First-principles data

PET-OMat-S (machine-learned potential) gives the Va_Si^{0} defect (site 4 of 7) in ordered TaWGe0.5Si3.5 in Cm (36-atom cell, from the pure elements) a defect formation energy of 2.26 eV. LDA predicts that a neutral Sb-on-Ga antisite in GaAl4Sb5 in Cm (50-atom cell, from the pure elements) (remark: doubtful: it includes the strain energy of another functional's geometry) has a defect formation energy of 1.49 eV. LDA predicts that the Va_Sn^{0} defect in ordered Sn0.125Ge0.875 in P3m1 (32-atom cell, Sn-rich) (remark: doubtful: it includes the strain energy of another functional's geometry) has a defect formation energy of 1.97 eV. GGA-PBE predicts that the Va_B^{0} defect in AlB2P3 in Cmc21 (72-atom cell, from the pure elements) (remark: doubtful) has a defect formation energy of 3.34 eV. r²SCAN predicts that the Se_Pb^{0} defect in ordered PbS0.5Se0.5 in R-3m (28-atom cell, from the pure elements) (remark: doubtful: it includes the strain energy of another functional's geometry) has a defect formation energy of 2.66 eV. r²SCAN predicts that a neutral Re vacancy (site 1 of 2) in HfRe2 in P63/mmc (36-atom cell, Re-rich) has a defect formation energy of 3.45 eV. PET-OMat-S (machine-learned potential) gives a neutral Si vacancy in SnSiS4 in P-4m2 (24-atom cell, from the pure elements) (remark: doubtful: it includes the strain energy of another functional's geometry) a defect formation energy of 5.04 eV. RPBE predicts that the Va_Pd^{0} defect (next to 5 Al and 7 Pd) in Pd5Al3 in Pbam (32-atom cell, Al-rich) (remark: doubtful: it includes the strain energy of another functional's geometry) has a defect formation energy of 0.05 eV.